Computed values

Within harmonic transition-state theory on RPBE//rev-vdW-DF2, the reaction Ru(C2H5)Cp(CO)2* → RuCp(CO)2* + C2H5* on Ru(10-15) precovered with 8.9 NH per nm² (simulation cell of 1.69 nm² in the surface plane) (remark: may be too fast, as any rise to the separated fragments isn't counted) is found to have a log10 γ (reaction probability per gas-phase collision with the surface, no blocking by the layer, 300 °C) of -34.4.
Within harmonic transition-state theory on optB88-vdW//rev-vdW-DF2, CH₃CH(CH₃)OH(ads) → CH₃CH(CH₃)O(ads) + H(ads) on Mo(110) at an I precoverage of 5.3 nm⁻² (simulation cell of 1.12 nm² in the surface plane) (remark: the same calculation in rev-vdW-DF2 missed its lab check on clean surfaces' barriers; any barrier to entering the layer is left out; may be too fast, as any rise to the separated fragments isn't counted) is found to have a log10 γ (reaction probability per gas-phase collision with the surface, no blocking by the layer, 300 °C) of -1.1.
cleavage of H₂O₂* to 2 OH* on Ir(111) at 1.9 EtCp nm⁻² precoverage (simulation cell of 1.61 nm² in the surface plane) was studied in harmonic transition-state theory on rev-vdW-DF2 (remark: this method missed its lab check on clean surfaces' barriers; any barrier to entering the layer is left out), where its log10 γ (reaction probability per gas-phase collision with the surface, no blocking by the layer, 300 °C) equals 0.0.